{"compound": "Si5CGe4", "space_group": "Imm2, orthorhombic", "method": "GFN1-xTB (tight binding)", "remark": "without LO-TO splitting", "top optical phonon [cm-1]": 600}